La3Ge3Cl2 [C2/m] (r2SCAN structure, axes b < c < a) was studied in r²SCAN+SOC + Boltzmann transport with a constant mean free path (remark: the same calculation in r2SCAN missed its lab check; without dispersion, so weakly bound layers or chains may lie too far apart; the mean Hall coefficient's sign depends on the scattering that is assumed; so anisotropic that a polycrystal's value can lie far from the mean), where its directional mean of the ordinary Hall coefficient for ω_cτ ≪ 1 at 295 K (R_H < 0 for electrons) equals 7.73 ×10⁻¹⁰ m³/C.
Within rev-vdW-DF2, *CCHCHCHO + *O → *CCHCHCO + *OH on W(110) (remark: this method missed its lab check) is found to have an E_act vs. separately adsorbed reactants of 1.59 eV.
wz-AlN:Mg,Hf with 25% Mg and 25% Hf as percentages of all cation sites (fully relaxed, single Al₂₄Mg₁₂Hf₁₂N₄₈ SQS, single domain) was studied in LDA (remark: not checked against measurements), where its elastic tensor component C11 equals 273 GPa, its elastic tensor component C12 equals 146 GPa, its elastic tensor component C13 equals 136 GPa, its elastic tensor component C33 equals 138 GPa and its elastic tensor component C44 equals 99 GPa.
Tetrakis(dimethylamido)hafnium adsorbed on a full inhibitor layer of butanal (bound by butanal → C4H7O* + ½ H2; 3.8 per nm²) on Ru(0001) (clean surface) (1.57 nm² supercell) was studied in r²SCAN+rVV10 (remark: not checked against measurements), where its molecular ΔE_ads (negative for binding) equals -0.76 eV.
The reaction BCl3 → BCl2* + Cl* (opening one of the surface's Si-O bonds) on dried amorphous SiO2, with strained, exposed Si and 1.4 free OH per nm² (1.45 nm² cell) was studied in rev-vdW-DF2//r²SCAN+rVV10 (remark: r2SCAN+rVV10 missed its lab check on barriers; one patch of a glass that a learned potential made; the slab has a lower form), where its transition-state energy relative to the adsorbed state equals 0.23 eV and its apparent activation energy relative to the separated reactants equals -0.23 eV.
Within ωB97X-D3(BJ), gaseous RhF(CO)2⁺ (doublet, cation of: dicarbonylfluororhodium) is found to have a vibrational zero-point energy of 0.506 eV, a lowest normal-mode frequency (harmonic) of 93 cm⁻¹ and a highest harmonic frequency of 2335 cm⁻¹.
Within LAK with a full core hole on r²SCAN geometries, an O atom (neighbours Zn at 1.98 Å (which has 4 O), Zn at 2.00 Å (4 O), Zn at 2.06 Å (4 O), In at 2.17 Å (5 O); 2.73 Å from the defect) at an O vacancy (charge 0; the missing O was bonded to 3 In; nearest metals In at 1.8 Å, In at 1.9 Å, In at 2.7 Å, Zn at 3.0 Å and Zn at 3.3 Å) in amorphous In-Zn oxide (In:Zn = 1:1) (remark: such values missed their lab check; a learned potential made the glass) is found to have an O K-edge onset energy relative to that of the same atom in the defect-free cell of -0.21 eV and an O K-edge XAS centroid shift vs. the same atom in the defect-free structure of -0.10 eV.
A surface O atom (bonded to 2 Al; 2.2 Å below the adsorbate-free surface's top heavy atom) beside reacted CF2 (turned into CH2F2O (with H2O from the slab, with no bond to the surface)) on am-Al₂O₃ with a surface OH concentration of 7.2 per nm² (surface coverage 0.90 nm⁻²) was studied in r²SCAN on r²SCAN+rVV10 geometries (remark: one small patch, and a learned potential made the glass; the surface is metastable, as it has a lower form; other products may be lower), where its Bader charge on O in the ground state equals -1.62 e and its net Bader charge of the core-ionized oxygen atom, core-hole charge included equals -0.90 e.
the oxidation of the Ge–H bond in the Ge cluster model Ge(GeH₃)₂(OH)-H by H₂O₂ in aqueous solution (single-step oxidation in 1 M etchant, 3 extra water molecules treated explicitly) was studied in PBE0-D3(BJ)/SMD//B3LYP-D4 (remark: this method missed its lab check; the change with temperature is unreliable; B3LYP-D4 and ωB97M-V disagree, so the saddle may be misplaced; ωB97M-V's barriers for Ge and SiGe are far above those from measured etch rates), where its log₁₀(k_TST/s⁻¹) per bond (80 °C, [etchant] = 1 M) equals -6.3.
Within r²SCAN+rVV10, polar orthorhombic (Pca21) Hf0.5Zr0.5O2 with La on 12.5% of the cation sites and Ta on 12.5% of the cation sites (stress-free, one quasi-random Hf12Zr12La4Ta4O64 cell, uniform polarization reversal with the polar and spacer layers swapping roles) (remark: not checked against measurements; the polar phase is strongly distorted; the saddle didn't fully converge; the band's highest image may be no saddle) is found to have an energy barrier to polarisation reversal, ΔE_b of 16.7 meV per formula unit.
Within HSE06, Al_Hf in HfO₂ [Pca2₁] (charge +1, spin 1, about C1 symmetry, nucleus: O with 3 Hf at 2.00 to 2.22 Å, 2.67 Å from the atom with the most spin) (remark: a lower, rearranged state exists; the electron may be partly the host's own) is found to have a PAW-sphere p spin population of the atom of 0.046 electrons.
An H atom (neighbours Zn at 1.90 Å (which has 4 O), In at 2.08 Å (5 O), In at 2.44 Å (5 O); nearest O at 2.27 and 2.30 Å) with the most spin in its sphere at interstitial H (charge 0; as H on metal; nearest metals Zn at 1.9 Å, In at 2.1 Å, In at 2.4 Å, Zn at 2.8 Å and In at 3.3 Å) in a-InGaZnO (In:Ga:Zn = 3:1:2) was studied in HSE06 on r²SCAN geometries (remark: a learned potential made the glass; the structure isn't a minimum in HSE06; this form is never the stable one in HSE06), where its atomic s spin population ρ_s in the PAW sphere equals 0.233 electrons.
Within RPBE on r²SCAN geometries, dissolved Mo in TiB2 [P6/mmm] (rich limits set by the pure elements or spontaneous vacancies, ignoring other compounds) (remark: not checked against measurements; may not be converged with the cell's size; this route is in doubt) is found to have an activation energy for interstitial diffusion at equilibrium under Ti-rich conditions, referenced to the most stable site of 11.39 eV and an activation energy for interstitial diffusion at equilibrium under B-rich conditions, referenced to the most stable site of 14.50 eV.
HfCl3 adsorbed on Hf/N-terminated HfN(100) was studied in optB88-vdW//rev-vdW-DF2 (remark: the same calculation in rev-vdW-DF2 missed its lab check), where its adsorption energy (negative values indicate binding) equals -4.18 eV and its ΔE_f (vs. Hf(s), HCl(g), H₂(g)) equals -6.97 eV.
Within r²SCAN+rVV10 with PBEsol's Born charges and ε∞, a coherent, periodic (111) multilayer of perovskite-phase SrTiO₃ and SrZrO₃ (layers 3 and 1 cation planes thick, unstressed P1̄ cell, pseudo-cubic axes ordered a ≤ b ≤ c, one domain at 0 K, strain held fixed) (remark: this method missed its lab check; omits the quantum motion that keeps real SrTiO3 non-polar) is found to have an isotropic average of the static dielectric tensor of 258, an out-of-plane static relative permittivity of 139, an ε_a(0) of 233, a static dielectric constant along b of 302 and a static permittivity ε_c of 238.
The reaction 1/2 O2(g) → O(surface) on O adsorbed on clean NiAl(110), coverage 1.1 nm⁻² (0.92 nm² surface cell) was studied in rev-vdW-DF2//r²SCAN+rVV10 (remark: r2SCAN+rVV10 missed its lab check), where its integral reaction energy at this coverage, averaged from zero coverage equals -3.18 eV.
gaseous Zr(MeCp)Me(OMe) (name: methoxo(methyl)(methylcyclopentadienyl)zirconium) was studied in ωB97M-V//ωB97X-D3(BJ), where its Zr-centred 4d character of the orbital holding the additional electron in the structurally relaxed anion equals 60 %, its Zr-centred 5s character of the orbital holding the additional electron in the structurally relaxed anion equals 22 %, its C-centred 2p character of the orbital holding the additional electron in the structurally relaxed anion equals 12 %, its share of the attached electron's orbital in the relaxed anion not accounted for by the isolated atoms' occupied shells equals 4 % and its rms radius of the anion orbital holding the extra electron after geometry relaxation equals 2.2 angstrom.
Within HSE06 on r²SCAN geometries, an In atom (bonded to 5 O; to 4 O without the defect; 3.95 Å from the defect) at an O vacancy (charge +2; the missing O was bonded to 4 In; nearest metals In at 2.1 Å, In at 2.2 Å, In at 2.4 Å, In at 2.8 Å and In at 3.6 Å) in amorphous In-Zn oxide (In:Zn = 5:1) (remark: such values missed their lab check, which had only other elements; a learned potential made the glass; the sign means little, as η is near 1) is found to have a ¹¹⁵In quadrupolar coupling constant C_Q of 138 MHz.
gaseous CH2OCHO was studied in ωB97M-V//ωB97X-D3(BJ) (remark: not checked against measurements), where its IE_ad equals 7.76 eV.
Within PBE0-D3(BJ)//ωB97X-D3(BJ), the Cu + O₂CH dissociation channel of the isolated Cu(O₂CH) molecule (remark: not checked against measurements) is found to have a dissociation energy at 0 K of 3.33 eV.
A single Al self-diffusion hop by the vacancy mechanism in Al₃Nb [I4/mmm] (Al(4d) → equivalent Al(4d) in the Al3Ti-type (D0_22) structure, d = 2.71 Å, jump vector (-0.5, 0.5, 0) in units of a, b, c) was studied in RPBE + a wind-force scattering model (remark: the same calculation in r2SCAN missed its lab check; the scattering model may not suit this case; may be far off, as the crystal has few carriers; its sign is often wrong in transition metals), where its wind effective charge–resistivity product K for current along the hop direction (negative if the atom is pushed with the electrons) equals -104 uOhm cm.
Within r²SCAN + Landauer transport, F at the Σ3 (112)[1-10] symmetric tilt grain boundary in fcc Rh (substituting for Rh, 5.65 solute atoms per nm²) (remark: this method missed its lab check on pure metals' clean boundaries; may not be converged) is found to have a Δγ_GB (specific resistance change from the clean GB) of 0.26 fΩ m², an ASR (area-specific resistance) of 0.627 fΩ m², a mean electron reflectivity of 59.2 % and a Landauer–Büttiker conductance per unit area of 0.9443 ×10¹⁵ S/m².
the aqueous cleavage of the Si-O bond of Si(OH)-O at a corner of the cage Si4O6, whose other corners bear H (a cluster model of SiO2) by acid hydrolysis with H3O⁺ (extra explicit waters: 3, etchant: 1 M, mechanism: associative) was studied in r²SCAN-D4/SMD//B3LYP-D4 (remark: this method missed its lab check; probably too high, as the hydronium must stay beside the bond), where its Δ‡G at 25 °C (greatest increase from the reactants or any preceding local minimum) equals 66.5 kJ/mol and its log₁₀(k_TST/s⁻¹) per bond (25 °C, [etchant] = 1 M) equals 1.1.
Within ωB97X-D3(BJ), gaseous Te(OH)(OEt) (name: ethoxo(hydroxo)tellurium) is found to have a Hirshfeld charge on Te of 0.32 e, a Hirshfeld charge of the hydroxo ligand of -0.14 e and an ethoxide ligand charge (Hirshfeld) of -0.18 e.